First-principles data

Calculations on olivine-type EuNaGeO4 with r2SCAN meta-GGA yield an rms displacement of Na along the a axis at 298 K of 0.118 Å, a root mean square displacement (RMSD) of Na along the crystallographic b axis at 298 K of 0.109 Å, a r.m.s. amplitude of thermal vibration of Na along the c-axis at T = 298 K of 0.103 Å, an rms displacement of Eu along the a axis at 298 K of 0.071 Å, a root mean square displacement (RMSD) of Eu along the crystallographic b axis at 298 K of 0.074 Å and a r.m.s. amplitude of thermal vibration of Eu along the c-axis at T = 298 K of 0.078 Å.

With r2SCAN with spin–orbit coupling, we obtain for holes in monoclinic ordered Ba0.2Ca0.8Se (C2/m) a 600 K Seebeck coefficient when doped to 1e+18 carriers per cubic centimeter of 591 μV K⁻¹, a 600 K Seebeck coefficient when doped to 1e+19 carriers per cubic centimeter of 394 μV K⁻¹, a 600 K Seebeck coefficient when doped to 1e+20 carriers per cubic centimeter of 205 μV K⁻¹ and a 600 K Seebeck coefficient when doped to 1e+21 carriers per cubic centimeter of 67 μV K⁻¹.

Calculations on monoclinic Co2Na7RbO6 (C2/m) (300 K) with r2SCAN+U yield a cubic anharmonic force as a percentage of the harmonic force at classical thermal displacements of 28, a percentage share of four-phonon interactions in the scattering of heat-conducting phonons of 18 and a percentage contribution of tunneling to thermal conductivity of 35.

With HSE06 with spin–orbit coupling, we obtain for electrons in Ag2HgSiO4 (Fmm2) a 300 K Seebeck coefficient when doped to 1e+18 carriers per cubic centimeter of -363 μV K⁻¹, a 300 K Seebeck coefficient when doped to 1e+19 carriers per cubic centimeter of -176 μV K⁻¹ and a 300 K Seebeck coefficient when doped to 1e+20 carriers per cubic centimeter of -52 μV K⁻¹.

With r2SCAN meta-GGA, we obtain for half-Heusler CoTiSb (F-43m) (remark: signs depend on the cell's orientation) a piezoelectric strain coefficient d14 of -18.0 pC/N.

Calculations on tetragonal SnCa4Te5 (I4/mmm) (300 K) with r2SCAN+rVV10 yield a frequency at which the normalised accumulated lattice thermal conductivity for 100 nm crystallites reaches 50% of 64 1/cm and a frequency at which the normalised accumulated lattice thermal conductivity for 100 nm crystallites reaches 90% of 101 1/cm.

Calculations on Ba3Sc2Ge4O14 (C2) with r2SCAN meta-GGA (remark: signs depend on the cell's orientation) yield a SHG coefficient d22 of 1.60 pm/V, a SHG coefficient d14 of 1.19 pm/V, a SHG coefficient d16 of -0.81 pm/V and a SHG coefficient d23 of -0.34 pm/V.

Calculations on negative charge carriers (e⁻) in monoclinic MgBa2O3 (C2/c) with HSE06 with spin–orbit coupling yield a maximum power factor divided by relaxation time at 300 K of 12 ×10¹⁰ W/(m K² s), a maximum power factor divided by relaxation time at 600 K of 27 ×10¹⁰ W/(m K² s) and a maximum power factor divided by relaxation time at 900 K of 43 ×10¹⁰ W/(m K² s).